Q: What does r²SCAN+rVV10 give for C$_{17}$H$_{16}$ClNO (#4)?
A: The mean Bader effective charge Q$_B$ of C is 0.09 e, the mean Bader effective charge Q$_B$ of H is 0.08 e, the mean Bader effective charge Q$_B$ of O is -1.26 e, the mean Bader effective charge Q$_B$ of N is -1.30 e and the mean Bader effective charge Q$_B$ of Cl is -0.26 e.

Task: estimate the r2SCAN result for BaTeO$_3$ (#4).
Answer: mean Bader effective charge Q$_B$ of Ba 1.66 e, mean Bader effective charge Q$_B$ of Te 2.23 e and mean Bader effective charge Q$_B$ of O -1.30 e

Q: What does r²SCAN+rVV10 give for C$_2$H$_6$N$_2$O (#14)?
A: The mean Bader effective charge Q$_B$ of C is 1.19 e, the mean Bader effective charge Q$_B$ of H is 0.25 e, the mean Bader effective charge Q$_B$ of O is -1.30 e and the mean Bader effective charge Q$_B$ of N is -1.30 e.

Q: What does r²SCAN+rVV10 give for K$_3$NaU$_2$S$_6$ (#12)?
A: The mean Bader effective charge Q$_B$ of K is 0.80 e, the mean Bader effective charge Q$_B$ of Na is 0.86 e, the mean Bader effective charge Q$_B$ of U is 2.11 e and the mean Bader effective charge Q$_B$ of S is -1.25 e.